Formula; Case; Theory; O–Ge distance for the bond formed in the reaction, in the product [angstrom]; H–Ge distance for the bond formed in the reaction, in the product [angstrom]
otherwise H-saturated Ge(001)(2×1); reaction H2O(g) → OH* + H* (dissociative adsorption) at the two atoms of one dimer (bare Ge and bare Ge), 2.56 nm² surface cell; r²SCAN+rVV10; 1.80; 1.54